First-principles data

crystal  case  theory  remark  result
non-crystalline In-Ga oxide of metal composition In:Ga = 2:1  O atom (bonded to 2 In and 1 Ga; 3.06 Å from the defect) at an O vacancy (charge 0; the missing O was bonded to 2 In and 1 Ga; nearest metals In at 1.6 Å, Ga at 1.7 Å, In at 2.6 Å, In at 3.3 Å and In at 3.6 Å)  LAK on r2SCAN geometries  such values missed their lab check; a learned potential made the glass  quadrupole coupling C_Q of ¹⁷O 4.40 MHz
non-crystalline In-Ga oxide of metal composition In:Ga = 1:5  O atom (bonded to 4 Ga at 1.94 to 2.15 Å), quenched structure 7, no defects  r2SCAN with semicore states  such values missed their lab check; a learned potential made the glass  quadrupole coupling C_Q of ¹⁷O -2.52 MHz
amorphous In-Ga-Zn oxide (In:Ga:Zn = 4:2:3)  O atom (bonded to 1 Ga and 2 Zn; 2.78 Å from the defect) at an O vacancy holding one H (charge -1; as H on metal; the missing O was bonded to 2 In and 2 Zn; nearest metals In at 1.7 Å, In at 2.1 Å, Zn at 2.3 Å, Zn at 2.3 Å and In at 3.2 Å)  DFT-r2SCAN  such values missed their lab check; a learned potential made the glass; metals trap two of the electrons, and in HSE06 such forms are almost never as stable as charge +1  quadrupole coupling C_Q of ¹⁷O 5.28 MHz; field-gradient asymmetry η 0.82
non-crystalline In-Zn oxide of metal composition In:Zn = 5:1  O atom (bonded to 4 In; 2.98 Å from the defect) at an O vacancy holding one H (charge -1; as H on metal; the missing O was bonded to 4 In; nearest metals In at 2.0 Å, In at 2.2 Å, In at 2.3 Å, In at 2.4 Å and Zn at 3.3 Å)  HSE06 on r2SCAN geometries  such values missed their lab check; a learned potential made the glass; it may ionize in a larger cell; metals trap two of the electrons, and in HSE06 such forms are almost never as stable as charge +1  quadrupole coupling C_Q of ¹⁷O -3.38 MHz